Simulation summary

rev-vdW-DF2//r2SCAN+rVV10 gives the reaction Zr(py)2* + 4 F* → Zr vacancy + ZrF4(py)2(g) (py = pyridine) at a top Zr atom (originally bonded to 6 F) on ZrF$_4$ (β polymorph), (100) surface (1.54 nm^2 surface supercell) (remark: not checked against measurements; a state may be metastable) a desorption energy of the etch product of 3.07 eV.

detailed balance with unit sticking on r2SCAN+rVV10//rev-vdW-DF2 gives CHCNH$_2$ on the (0001) surface of cobalt (remark: the same calculation in rev-vdW-DF2 missed its lab check on binding energies) a log10 of the desorption rate constant in s⁻¹ (200 °C) of -16.8, a log10 of the desorption rate constant in s⁻¹ (300 °C) of -10.8 and a log10 of the desorption rate constant in s⁻¹ (400 °C) of -6.6.

B2GP-PLYP-D3(BJ)//ωB97X-D3(BJ) gives the gas-phase ion-pair formation e⁻ + InCl2(OMe) → InCl(OMe)⁺ + Cl⁻ + e⁻ (remark: not checked against measurements) a thermochemical threshold energy at 0 K of 7.89 eV.

HISS gives an O vacancy in amorphous In-Ga-Zn oxide (In:Ga:Zn = 1:3:2) (168-atom sample no. 8, Fermi level at the conduction band minimum, against ½O2) (remark: a learned potential made the glass; not checked against measurements) a lowest formation energy plus long-range migration barrier (charge +2) of 5.45 eV.